r²SCAN on r²SCAN+rVV10 geometries predicts that a surface Ir atom (bonded to 9 Ir, and to C of the adsorbate; 1.1 Å below the adsorbate-free surface's top heavy atom; one of 2 alike) beside reacted InMe3 (split into CH3In (on Ir) and 2 × CH3 (on Ir)) on O-covered Ir(111) (0.25 ML, fcc sites, 2×2) (coverage 0.98 per nm²) (remark: other products may be lower) has an Ir Bader charge (ground state) of 0.09 e and a Q<sub>Bader</sub> of Ir (final state, incl. core-hole charge) of -0.10 e.